Computed values

[r2SCAN meta-GGA] lithium scandium chloride LiScCl3 in Fddd: ΔEf = -2.08 eV per atom